Calculated properties

DFT-r2SCAN run on Ag₇Cu₂ (100) (C2/m), 8.6 Å thick finished: specific surface energy = 1.27 J/m²
DFT-r2SCAN run on Sn7Ge2Si5 (R3m), As substituting for Ge (next to 1 Si and 3 Sn), 1 in 6 finished: lattice constant a = 4.277 Å, cell parameter along the c axis = 73.66 Å, mean dopant–neighbour distance over the 4 closest atoms = 2.629 Å, relative change in volume per atom = 0.506 %
DFT (LDA) run on Zr₆GaBi₂ (P6̄2m) finished: electronic density of states near the Fermi level (within about 0.2 eV) = 0.379 states/eV per atom
DFT-HSE06 run on barium zincate (100) (Pna2₁), 12.6 Å thick finished: specific surface energy = 0.46 J/m²
EV93 run on CoAgAl (I4mm), (100) surface, 8.7 Å film finished: total magnetic moment per atom = 0.27 μB/atom
rev-vdW-DF2 run on Ba₅Pb₃O₈ (I4mm) finished: E_f = -2.16 eV/atom
DD-PBE0 run on W₄STe₇ (P1), substitutional Mo impurity at the W site (site 1 of 4), on 1 of 8 sublattice sites finished: calculated largest energy gap near the Fermi level = 0.868 eV, calculated energy gap between occupied and unoccupied states = 0.868 eV
DFT-r2SCAN run on Ga3AlP2As2 (Pm), neutral Ga vacancy (site 1 of 3), 32-atom cell (remark: doubtful: the moment doesn't fit the electron count, so bands are partly filled on this k-mesh) finished: total spin moment m_s of the cell = 1.889 Bohr magnetons, maximum local spin moment = 0.294 Bohr magnetons